Simulation summary

RbVBrCl4 [C2/m] / r²SCAN+U+rVV10 / formation enthalpy -1.44 eV/atom
CaBr<sub>2</sub>·H<sub>2</sub>O [Pnma, No. 62] / r²SCAN+rVV10 / formation enthalpy -1.72 eV/atom
PaOSeI [R3m] / r²SCAN+rVV10 / formation enthalpy -2.25 eV/atom
Cu<sub>2</sub>Ti<sub>3</sub>WP<sub>6</sub>O<sub>24</sub> [P1, No. 1] / r²SCAN+U / formation enthalpy -2.50 eV/atom
In<sub>3</sub>LaSe<sub>6</sub> [P2<sub>1</sub>/m, No. 11] / r²SCAN+rVV10 / formation enthalpy -1.08 eV/atom
ZnNi<sub>9</sub>Sb<sub>2</sub> [P4/mmm, No. 123] / r2SCAN meta-GGA / formation enthalpy -0.11 eV/atom
PtZn<sub>3</sub>Rb<sub>2</sub>F<sub>12</sub> [R-3m, No. 166] / r2SCAN meta-GGA / formation enthalpy -2.44 eV/atom
Ti<sub>2</sub>Zr<sub>3</sub>Ge<sub>3</sub> [P6<sub>3</sub>/mcm, No. 193] / r2SCAN meta-GGA / formation enthalpy -0.87 eV/atom
KSbS<sub>2</sub> [P2/c, No. 13] / r²SCAN+rVV10 / formation enthalpy -0.87 eV/atom
ULiKSe<sub>3</sub> [P2<sub>1</sub>/m, No. 11] / r²SCAN+rVV10 / formation enthalpy -1.53 eV/atom
CuIrZrMg [F-43m, No. 216] / r2SCAN meta-GGA / formation enthalpy -0.50 eV/atom
TaSc<sub>2</sub> [C2/m, No. 12] / r2SCAN meta-GGA / formation enthalpy 0.12 eV/atom
MnLi<sub>4</sub>Si<sub>2</sub>S<sub>7</sub> [Cc, No. 9] / r2SCAN meta-GGA / formation enthalpy -1.21 eV/atom
Rh<sub>2</sub>YEuB<sub>2</sub>N<sub>2</sub> [P4mm, No. 99] / r2SCAN meta-GGA / formation enthalpy -1.19 eV/atom
CS2 [Cmce] / r²SCAN+rVV10 / formation enthalpy 0.31 eV/atom
PbPd<sub>2</sub>Tm<sub>2</sub> [P4/mbm, No. 127] / r2SCAN meta-GGA / formation enthalpy -0.93 eV/atom
C17H12FNO3 [P21] / r²SCAN+rVV10 / formation enthalpy -0.22 eV/atom
CrBiF<sub>6</sub> [R-3, No. 148] / r²SCAN+U / formation enthalpy -2.79 eV/atom
SnVHf<sub>4</sub> [C2/c, No. 15] / r2SCAN meta-GGA / formation enthalpy -0.09 eV/atom
Li3UV2S6 [C2/m] / r2SCAN meta-GGA / formation enthalpy -1.56 eV/atom
ScAu4Zn3 [P4/mmm] / r2SCAN meta-GGA / formation enthalpy -0.41 eV/atom
Cu<sub>6</sub>La<sub>6</sub>O<sub>17</sub> [P312, No. 149] / r2SCAN meta-GGA / formation enthalpy -2.23 eV/atom
InGaSn [Fmmm] / r2SCAN meta-GGA / formation enthalpy 0.13 eV/atom
La<sub>5</sub>Ge<sub>3</sub>C [P6<sub>3</sub>/mcm, No. 193] / r2SCAN meta-GGA / formation enthalpy -0.73 eV/atom
Fe<sub>4</sub>Y<sub>2</sub>Ba<sub>6</sub>O<sub>15</sub> [P2/c, No. 13] / r²SCAN+U / formation enthalpy -2.77 eV/atom
Co<sub>2</sub>KS<sub>2</sub> [I4/mmm, No. 139] / r2SCAN meta-GGA / formation enthalpy -0.74 eV/atom
Rh<sub>3</sub>Sc<sub>4</sub>Ge [Pmmm, No. 47] / r2SCAN meta-GGA / formation enthalpy -0.96 eV/atom
BiLaRa<sub>2</sub>O<sub>6</sub> [R-3, No. 148] / r2SCAN meta-GGA / formation enthalpy -2.55 eV/atom
AgPt<sub>6</sub>Cr [P4/mmm, No. 123] / r2SCAN meta-GGA / formation enthalpy -0.18 eV/atom
NH2TeF5 [P21] / r²SCAN+rVV10 / formation enthalpy -1.54 eV/atom
PuPb2 [I41/amd] / r2SCAN meta-GGA / formation enthalpy -0.38 eV/atom
Sn<sub>4</sub>Ni<sub>3</sub>MgLa<sub>2</sub> [P-4m2, No. 115] / r2SCAN meta-GGA / formation enthalpy -0.56 eV/atom